Task: estimate the HSE06 + spin-orbit coupling result for p-type transport in MgHgZn2Se4 (space group No. 121).
Answer: Seebeck coefficient at 300 K (doping 1e+18 per cm³) 485 μV/K, Seebeck coefficient at 300 K (doping 1e+19 per cm³) 298 μV/K, Seebeck coefficient at 300 K (doping 1e+20 per cm³) 148 μV/K and Seebeck coefficient at 300 K (doping 1e+21 per cm³) 51 μV/K

Task: estimate the r²SCAN result for TaRu3 (space group P63/mmc) (remark: has imaginary modes).
Answer: most imaginary phonon frequency -14 cm-1 and highest phonon frequency 233 cm-1